Simulation summary

formula; symmetry; theory; result
Na2SiO3; Pnma, #62; r²SCAN; calculated electronic band gap 4.6 eV
CsInAs; Immm; r2SCAN+rVV10; "shear elastic modulus 11 GPa; elastic modulus (E) 27 GPa"